First-principles data

SrLaFeVO6 (P1) by r2SCAN+U → density 6.01 g/cm³
Na₂CePuSe₄ (P2/m) by r2SCAN+rVV10 → density 5.76 g/cm³
HfTiNbRh (P4mm) by DFT (r2SCAN) (remark: elastically unstable) → density 10.2 g/cm³
In₂HfF₆ (P3̄m1) by r2SCAN+rVV10 (remark: elastically unstable) → density 5.57 g/cm³